| Crystal | Symmetry | Method | Bulk modulus B [GPa] |
|---|---|---|---|
| NbW5Mo2 | I4/mmm | hybrid DFT (HSE06) | 305 |